Calculated properties

With ωB97M-V//r2SCAN+rVV10, we obtain for Et2O adsorbed on α-cristobalite SiO2(101) with 4.9 single silanols per nm² (coverage 0.61 per nm², intact) (remark: the same calculation in r2SCAN+rVV10 missed its lab check) an adsorption energy (negative if bound) of -0.79 eV.

Calculations on GaMe2Cl adsorbed on hydroxylated α-Al2O3(0001), with 15.3 bridging OH per nm² (coverage 0.73 per nm², intact) with r2SCAN+rVV10 (remark: not checked against measurements; counts from the monomer, though the vapour can be largely dimers) yield an adsorption energy (negative if bound) of -1.51 eV.

Calculations on hexafluorobutadiene adsorbed on Si(100)-(2×1), with one Cl on each dimer atom (coverage 0.85 per nm², intact) with HSE06-D3//r2SCAN+rVV10 (remark: not checked against measurements) yield an adsorption energy (negative if bound) of -0.27 eV.